Compound, Symmetry, Case, Functional, Remark, Surface energy [J/m²]
tetragonal YScN2(110) surface, P4/mmm, 4.7 Å slab, SevenNet-l3i5 (machine-learned potential), -, 0.79
monoclinic AlGaO3(100) surface, -, 11.7 Å slab, LDA, doubtful: it includes the strain energy of another functional's geometry, 0.96
HfZrSi2, P21/m, "(100) surface, 15.9 Å film", MACE-MPA-0 (machine-learned potential), -, 1.90
zinc-blende GaN, F-43m, "(110) surface, 8.0 Å film", GGA-PBEsol, -, 1.95
monoclinic NbAs2(110) surface, C2/m, 12.4 Å slab, GGA-PBE, doubtful: it includes the strain energy of another functional's geometry, 1.26
TiTaSi4, Amm2, "(010) surface, 5.3 Å film", GGA-PBE, -, 1.90
Si2C, Imm2, "(100) surface, 6.5 Å film", Tersoff (force field), -, 1.65
cubic SnTe2(001) surface, Pa-3, 14.9 Å slab, r²SCAN, doubtful: it includes the strain energy of another functional's geometry, 0.07